When Mn substituting for Fe (site 2 of 4) in Fe7Co in P-6m2 (14.3% Mn) is calculated with HSE06 hybrid DFT (remark: doubtful: the cells may be in different spin or electronic states, so their differences needn't come from the stated change), the mean density of states in a window of roughly ±0.4 eV centred on E_F is 0.790 states/eV per atom.

We ran r2SCAN meta-GGA on a neutral Zn self-interstitial (Zn_i) in ZnCu2CaBa2O6 in P4/mmm (cell size N_atoms = 48) and found that its mean density of states in a window of roughly ±0.4 eV centred on E_F is 0.118 states/eV per atom.

When GaNiMnNb in F-43m is calculated with HSE12, the mean density of states in a window of roughly ±0.4 eV centred on E_F is 0.451 states/eV per atom.

When a neutral Ba vacancy (next to 3 Se and 4 Te) in BaTeSe in Imm2 (36-atom cell) is calculated with HSEsol, the mean density of states in a window of roughly ±0.4 eV centred on E_F is 0.194 states/eV per atom.